At the CHGNet 0.3.0 (machine-learned potential) level, SrFeOTe (space group Cmcm) (remark: doubtful: it relaxed to a cell whose proportions differ from the given one's by over 8%) shows a VRH shear modulus G of 12.65 GPa, a VRH-averaged elastic modulus E of 33.90 GPa, a Poisson's ratio (Hill) of 0.340, a longitudinal sound velocity vl (polycrystalline) of 3.294 km/s, a S-wave velocity of the polycrystalline material of 1.621 km/s and a θD from elastic constants of 185.9 K.